DFT results

Within r²SCAN, an In atom (bonded to 6 O; 3.92 Å from the defect) at an O vacancy holding one H (charge +1; as H on metal; the missing O was bonded to 1 In and 2 Ga; nearest metals Ga at 2.1 Å, In at 2.3 Å, Ga at 2.7 Å, Ga at 3.3 Å and In at 3.5 Å) in indium gallium oxide (amorphous, 3 In per 1 Ga) (remark: such values missed their lab check, which had only other elements; a learned potential made the glass) is found to have a quadrupole coupling C_Q of ¹¹⁵In of -185 MHz and a field-gradient asymmetry η of 0.80.

An In atom (bonded to 5 O; 3.91 Å from the defect) at an O vacancy (charge 0; the missing O was bonded to 4 In; nearest metals In at 1.9 Å, In at 2.1 Å, In at 2.2 Å, In at 2.4 Å and Zn at 3.5 Å) in indium zinc oxide (amorphous, 1 In per 1 Zn) was studied in HSE06 on r²SCAN geometries (remark: such values missed their lab check, which had only other elements; a learned potential made the glass; it may ionize in a larger cell), where its quadrupole coupling C_Q of ¹¹⁵In equals 213 MHz.

Within HSE06 on r²SCAN geometries, an In atom (bonded to 5 O; to 6 O without the defect; 2.47 Å from the defect) at an O vacancy (charge +2; the missing O was bonded to 2 In and 1 Ga; nearest metals In at 2.5 Å, Ga at 3.0 Å, In at 3.0 Å, Zn at 3.1 Å and In at 3.3 Å) in InGaZnO4 in a low-density amorphous state at 5.53 g/cm³ (remark: such values missed their lab check, which had only other elements; a learned potential made the glass) is found to have a quadrupole coupling C_Q of ¹¹⁵In of 257 MHz.

Within r²SCAN, an In atom (with a share of the trapped electrons; neighbours O at 2.12, 2.16, 2.18 and 2.20 Å; nearest metal In at 3.09 Å; 2.07 Å from the defect) at an O vacancy (charge 0; the missing O was bonded to 3 In and 1 Zn; nearest metals In at 1.7 Å, In at 2.1 Å, Zn at 2.4 Å, In at 2.7 Å and Zn at 3.1 Å) in a-In–Ga–Zn–O with cation ratio In:Ga:Zn = 4:2:3 (remark: such values missed their lab check, which had only other elements; a learned potential made the glass; it may ionize in a larger cell) is found to have a quadrupole coupling C_Q of ¹¹⁵In of 253 MHz and a field-gradient asymmetry η of 0.70.

An In atom (bonded to 5 O; 3.20 Å from the defect) at interstitial H (charge -1; as a hydroxyl; nearest metals In at 2.4 Å, In at 2.5 Å, Ga at 2.6 Å, Zn at 2.7 Å and Zn at 2.8 Å) in amorphous In-Ga-Zn oxide (In:Ga:Zn = 3:1:2) was studied in LAK on r²SCAN geometries (remark: such values missed their lab check, which had only other elements; a learned potential made the glass; metals trap two of the electrons, and in HSE06 such forms are almost never as stable as charge +1), where its quadrupole coupling C_Q of ¹¹⁵In equals -172 MHz.

An In atom (bonded to 6 O at 2.05 to 2.46 Å) in a-In–Ga–Zn–O with cation ratio In:Ga:Zn = 5:1:3 (sample 4, generated by quenching, no defect introduced) was studied in r²SCAN with semicore states (remark: such values missed their lab check, which had only other elements; a learned potential made the glass), where its quadrupole coupling C_Q of ¹¹⁵In equals 163 MHz.

Within LAK on r²SCAN geometries, an In atom (bonded to 4 O; to 5 O without the defect; 2.33 Å from the defect) at an O vacancy holding one H (charge -1; as H on metal; the missing O was bonded to 1 In, 1 Ga and 1 Zn; nearest metals In at 1.7 Å, In at 2.0 Å, In at 2.3 Å, Zn at 2.3 Å and Zn at 3.7 Å) in a-In–Ga–Zn–O with cation ratio In:Ga:Zn = 5:1:6 (remark: such values missed their lab check, which had only other elements; a learned potential made the glass; the structure isn't a minimum in HSE06; metals trap two of the electrons, and in HSE06 such forms are almost never as stable as charge +1) is found to have a quadrupole coupling C_Q of ¹¹⁵In of 216 MHz.

Within HSE06 on r²SCAN geometries, an In atom (bonded to 5 O; 3.67 Å from the defect) at interstitial H (charge -1; as H on metal; nearest metals Zn at 1.5 Å, In at 2.0 Å, In at 3.3 Å, Zn at 3.6 Å and In at 3.7 Å) in a-In–Ga–Zn–O with cation ratio In:Ga:Zn = 1:1:2 (remark: such values missed their lab check, which had only other elements; a learned potential made the glass; usually not the lowest form at this charge; includes a lasting rearrangement of the glass) is found to have a quadrupole coupling C_Q of ¹¹⁵In of -135 MHz.

An In atom (bonded to 6 O; 3.93 Å from the defect) at interstitial H (charge +1; as a hydroxyl; nearest metals Ga at 2.4 Å, In at 2.7 Å, In at 2.7 Å, Ga at 2.9 Å and Ga at 3.1 Å) in a-In–Ga–Zn–O with cation ratio In:Ga:Zn = 4:1:1 was studied in HSE06 on r²SCAN geometries (remark: such values missed their lab check, which had only other elements; a learned potential made the glass; the sign means little, as η is near 1), where its quadrupole coupling C_Q of ¹¹⁵In equals 154 MHz.

Within LAK on r²SCAN geometries, an In atom (neighbours O at 2.04, 2.06, 2.16 and 2.27 Å; H at 1.80 Å; nearest metal Zn at 2.78 Å; 1.8 Å from the defect) at interstitial H (charge -1; as H on metal; nearest metals In at 1.8 Å, Zn at 1.8 Å, In at 3.0 Å, Zn at 3.1 Å and Zn at 3.2 Å) in a-In–Ga–Zn–O with cation ratio In:Ga:Zn = 2:1:2 (remark: such values missed their lab check, which had only other elements; a learned potential made the glass; usually not the lowest form at this charge) is found to have a quadrupole coupling C_Q of ¹¹⁵In of -184 MHz and a field-gradient asymmetry η of 0.59.

Within r²SCAN, an In atom (with a share of the trapped electrons; neighbours O at 2.11, 2.14 and 2.15 Å; nearest metal Zn at 2.52 Å; 3.75 Å from the defect) at interstitial H (charge -1; as a hydroxyl; nearest metals Ga at 2.7 Å, Zn at 2.7 Å, In at 2.9 Å, In at 2.9 Å and In at 3.1 Å) in a-In–Ga–Zn–O with cation ratio In:Ga:Zn = 2:2:1 (remark: such values missed their lab check, which had only other elements; a learned potential made the glass; metals trap two of the electrons, and in HSE06 such forms are almost never as stable as charge +1) is found to have a quadrupole coupling C_Q of ¹¹⁵In of 303 MHz and a field-gradient asymmetry η of 0.45.

Within r²SCAN, an In atom (bonded to 6 O; 3.43 Å from the defect) at an O vacancy (charge 0; the missing O was bonded to 2 In and 1 Zn; nearest metals In at 1.7 Å, In at 1.9 Å, Zn at 2.1 Å, In at 3.4 Å and In at 3.5 Å) in a-In–Ga–Zn–O with cation ratio In:Ga:Zn = 10:1:1 (remark: such values missed their lab check, which had only other elements; a learned potential made the glass; it may ionize in a larger cell) is found to have a quadrupole coupling C_Q of ¹¹⁵In of -272 MHz and a field-gradient asymmetry η of 0.51.

An In atom (bonded to 6 O; 2.58 Å from the defect) at interstitial H (charge +1; as a hydroxyl; nearest metals In at 2.4 Å, In at 2.5 Å, In at 2.6 Å, Ga at 3.1 Å and In at 3.1 Å) in a-In–Ga–Zn–O with cation ratio In:Ga:Zn = 3:1:1 was studied in LAK on r²SCAN geometries (remark: such values missed their lab check, which had only other elements; a learned potential made the glass), where its quadrupole coupling C_Q of ¹¹⁵In equals -291 MHz.

An In atom (bonded to 5 O; to 6 O without the defect; 3.25 Å from the defect) at an O vacancy holding one H (charge -1; as H on metal; the missing O was bonded to 3 In; nearest metals In at 2.0 Å, In at 2.0 Å, In at 2.2 Å, In at 3.3 Å and In at 3.8 Å) in amorphous In-Zn oxide (In:Zn = 2:1) was studied in HSE06 on r²SCAN geometries (remark: such values missed their lab check, which had only other elements; a learned potential made the glass; the structure isn't a minimum in HSE06; it may ionize in a larger cell; metals trap two of the electrons, and in HSE06 such forms are almost never as stable as charge +1; includes a lasting rearrangement of the glass), where its quadrupole coupling C_Q of ¹¹⁵In equals -308 MHz.

Within r²SCAN, an In atom (bonded to 5 O; 3.59 Å from the defect) at an O vacancy (charge +2; the missing O was bonded to 2 In, 1 Ga and 1 Zn; nearest metals In at 2.0 Å, Zn at 2.2 Å, Ga at 2.3 Å, In at 2.7 Å and Zn at 3.3 Å) in a-In–Ga–Zn–O with cation ratio In:Ga:Zn = 1:3:6 (remark: such values missed their lab check, which had only other elements; a learned potential made the glass; includes a lasting rearrangement of the glass) is found to have a quadrupole coupling C_Q of ¹¹⁵In of 276 MHz and a field-gradient asymmetry η of 0.39.

An In atom (bonded to 5 O; 2.64 Å from the defect) at interstitial H (charge -1; as a hydroxyl; nearest metals In at 2.5 Å, Ga at 2.5 Å, In at 2.6 Å, In at 2.6 Å and In at 2.9 Å) in indium gallium oxide (amorphous, 2 In per 1 Ga) was studied in HSE06 on r²SCAN geometries (remark: such values missed their lab check, which had only other elements; a learned potential made the glass; it may ionize in a larger cell; metals trap two of the electrons, and in HSE06 such forms are almost never as stable as charge +1; includes a lasting rearrangement of the glass), where its quadrupole coupling C_Q of ¹¹⁵In equals -122 MHz.

An In atom (bonded to 5 O and 1 H; to 5 O without the defect; 1.78 Å from the defect) at an O vacancy holding one H (charge -1; as H on metal; the missing O was bonded to 1 In, 1 Ga and 2 Zn; nearest metals In at 1.8 Å, Zn at 2.0 Å, Zn at 2.3 Å, Ga at 2.7 Å and Ga at 3.5 Å) in a-In–Ga–Zn–O with cation ratio In:Ga:Zn = 2:1:1 was studied in HSE06 on r²SCAN geometries (remark: such values missed their lab check, which had only other elements; a learned potential made the glass; it may ionize in a larger cell; metals trap two of the electrons, and in HSE06 such forms are almost never as stable as charge +1), where its quadrupole coupling C_Q of ¹¹⁵In equals -317 MHz.

An In atom (with a share of the trapped electrons; neighbours O at 2.14, 2.16, 2.17 and 2.28 Å; nearest metal In at 2.95 Å; 1.53 Å from the defect) at an O vacancy holding one H (charge -1; as H on metal; the missing O was bonded to 2 In, 1 Ga and 1 Zn; nearest metals In at 1.5 Å, In at 1.8 Å, In at 2.6 Å, In at 2.8 Å and Ga at 3.4 Å) in a-In–Ga–Zn–O with cation ratio In:Ga:Zn = 2:3:1 was studied in r²SCAN (remark: such values missed their lab check, which had only other elements; a learned potential made the glass; metals trap two of the electrons, and in HSE06 such forms are almost never as stable as charge +1), where its quadrupole coupling C_Q of ¹¹⁵In equals -95 MHz and its field-gradient asymmetry η equals 0.78.